Simulation summary

| formula | space group | case | theory | adsorption energy of H by RPBE [eV] | adsorption energy of S by RPBE [eV] | adsorption energy of H less that of S by RPBE [eV] |
|---|---|---|---|---|---|---|
| TmNi2P2 (thulium nickel phosphide) | I4/mmm, no. 139 | (103) surface | RPBE | 0.33 | -1.23 | 1.56 |